Simulation summary

formula & space group & functional & remark & theoretical bandgap energy [eV] \\
\hline
EuPbS2 & R-3m & r2SCAN & doubtful: so small a gap may close between the k-points & 0.0 \\